r²SCAN gives a normal near-interfacial Si-Si bond (Cl added) in SiO₂-on-Si(001) model 3 (1.6 Å deep in Si, measured from interface 1) (remark: one site in one model; one charge is only metastable; the passivant doesn't stay bonded at the defect; the defect moves or rebonds away from this site; its depth differs with its charge; the same calculation in HSE06 missed its lab check) a defect level (+1/0) above EV of silicon of -0.05 eV.

HSE06 gives V_O+F near the interface of the Al-doped HfO₂/SiO₂ stack on Si(001) (0.5 Å into the amorphous SiO2 from interface 2, the first interface of SiO2 with HfO2) (remark: one site in one model; one charge is only metastable; includes a wider rearrangement of the stack; this method missed its lab check) a defect level (+1/0) above EV of silicon of 2.08 eV.

HSE06 predicts that interstitial O near the interfaces of the Hf₀.₅Zr₀.₅O₂/SiO₂/Si(001) structure (interface 1: SiO₂/top Si(001) face, depth into amorphous SiO₂: 0.9 Å, bonded neighbors: 2 Si (charge +1), 2 Si (charge -2)) (remark: one site in one model; one charge is only metastable; its rebonding leaves an atom further out short of a bond; the defect moves or rebonds away from this site; not converged with the cell's size; its depth differs with its charge; this method missed its lab check) has a defect level (+1/-2) above EV of silicon of -0.16 eV, a (+1/-2) charge transition level below the CBM of Si of 1.29 eV, a (+1/-2) charge transition level above the VBM of amorphous SiO₂ of 3.73 eV, a thermodynamic transition level (+1/-2), energy below the conduction band minimum of amorphous SiO₂ of 3.74 eV, a (+1/-2) charge transition level above the VBM of amorphous Hf₀.₅Zr₀.₅O₂ of 2.94 eV and a thermodynamic transition level (+1/-2), energy below the conduction band minimum of amorphous Hf₀.₅Zr₀.₅O₂ of 2.37 eV.

HISS predicts that H interstitial close to the Si(001)/HfO₂ interface (0.8 Å into the amorphous HfO2 from interface 2, the lower (001) face of Si against HfO2, bonded to 1 O at charge +1, bonded to 2 Hf at charge -1) (remark: one site in one model; one charge is only metastable; its rebonding leaves an atom further out short of a bond; its depth differs with its charge; the same calculation in HSE06 missed its lab check) has a defect level (0/-1) above EV of silicon of -0.20 eV.